## Ta4GaTe4Se4 in F-43m
r²SCAN+rVV10 results
remark: the magnetic order is undecided
largest atomic moment: 0.13 μB
magnetisation: 0.03 T
size of the spin polarisation at Fermi level: 75 %
lead of parallel spins over the best other order: 3 meV per magnetic atom

## iridium silicide IrSi in P213
r2SCAN results
bulk modulus: 271 GPa